Computed values

alpha-Al2O3 [R-3c], Cr on Al's site, charge -1, spin 2, about C1 symmetry, nucleus: Al with 6 O at 1.86 to 1.99 Å, 3.46 Å from the atom with the most spin / PBEsol on HSE06 geometries (remark: the isotropic part lacks core polarization) / a_iso(²⁷Al) 3.94 MHz / b(²⁷Al) = (A∥ − A_iso)/2 0.61 MHz
AlN (aluminium nitride), hafnium–zinc complex (HfAl–ZnAl), charge -1, spin 1/2, about Cs symmetry, nucleus: Al with 4 N at 1.89 to 1.93 Å, 2.99 Å from the atom with the most spin, mean of 2 alike / DD-PBE0 on HSE06 geometries (remark: the isotropic part lacks core polarization) / a_iso(²⁷Al) 11.1 MHz / b(²⁷Al) = (A∥ − A_iso)/2 7.83 MHz